Sr-substituted polar orthorhombic ZrO₂ with Sr on 6.25% of cation sites and 3.12% of the O sites vacant to compensate it, Zr₃₀Sr₂O₆₂ SQS supercell, one configuration, matched to the polar phase's (001) plane at +2% biaxial strain, own lowest-energy orientation; r²SCAN+rVV10; mean Bader charge of Sr: 1.60 e; mean Bader charge of Zr: 2.68 e; mean Bader charge of O: -1.35 e